Simulation summary

InGaZnO4 (space group P2/m), Al on Ga's site next to interstitial F, Ga and Zn ordered in rows, charge 0, spin 1/2, about C1 symmetry, nucleus: Ga with 5 O at 1.87 to 2.14 Å, 3.44 Å from the atom with the most spin
functional: DD-PBE0 on HSE06 geometries
remark: the isotropic part lacks core polarization
A_iso(⁶⁹Ga): -32.6 MHz
anisotropic part (A∥ − a_iso)/2 of the ⁶⁹Ga hyperfine interaction: 0.87 MHz

a-In-Ga-O (cation ratio In:Ga = 1:1), Ga atom (bonded to 5 O at 1.90 to 1.99 Å), defect-free, quenched sample 2
functional: LAK on r2SCAN geometries
remark: such values missed their lab check; a learned potential made the glass
C_Q(⁷¹Ga): 14.0 MHz

OH-terminated amorphous SiO2 (4.1 OH nm⁻²), reaction [C2H3O2]* + MoOF4 → F* + [C2H3O2]MoOF3 at a full inhibitor layer of acetic acid (bound by AcOH + OH* → C2H3O2* + H2O; 3.4 per nm²), 1.45 nm² cell
functional: optB88-vdW//r2SCAN+rVV10
remark: not checked against measurements; from a constrained structure, not a true saddle; one patch of a glass that a learned potential made; the slab has a lower form
ETS relative to the separated reactants: -0.46 eV
Ea from the adsorbed state: 0.62 eV

the reaction SiCl3I* → SiCl2I* + Cl* on Ni/Si-terminated NiSi(111)
functional: harmonic transition-state theory on RPBE//rev-vdW-DF2
remark: the reactant is unbound in this method, so this means little
log10 kf(200 °C) in s⁻¹: 3.6
log10 kf(300 °C) in s⁻¹: 5.3
log10 kf(400 °C) in s⁻¹: 6.5